At the PBEsol on HSE06 geometries level, an O vacancy (charge +2; 0.1 Å into the amorphous Al2O3 from the interface; nearest its centre are O at 1.9 Å, Al at 1.9 Å and O at 2.1 Å) in a stack of a-Al₂O₃/bixbyite In₂O₃(001) (remark: atoms' shifts narrowly missed their lab check; one small model of the interface; includes a wider rearrangement of the stack) shows an initial-state shift in the 1s binding energy of one oxygen atom caused by the defect centered 1.9 Å away of 1.90 eV, an initial-state shift in the 2p binding energy of one aluminum atom caused by the defect centered 1.9 Å away of 0.79 eV, an initial-state shift in the 1s binding energy of one oxygen atom caused by the defect centered 2.1 Å away of 1.36 eV, an initial-state shift in the 3d binding energy of one indium atom caused by the defect centered 2.2 Å away of 1.24 eV, an initial-state shift in the 1s binding energy of one oxygen atom caused by the defect centered 2.4 Å away of 1.15 eV and an initial-state shift in the 3d binding energy of one indium atom caused by the defect centered 2.5 Å away of 1.28 eV.

At the HSE level, the Mg–Si complex (Mg_Hf–Si_Hf) in o-hafnium(IV) oxide in Pca2₁, orthorhombic (charge -3, spin 1/2, about C1 symmetry, nucleus: Si with 3 O at 1.67 to 1.70 Å, part of the defect and with the most spin) (remark: the electron may be partly the host's own; the isotropic part lacks core polarization) shows a ²⁹Si A-tensor principal component of least magnitude of -1546 MHz, an intermediate-magnitude principal value of the ²⁹Si hyperfine tensor of -1547 MHz and a ²⁹Si principal hyperfine coupling constant of largest magnitude of -1728 MHz.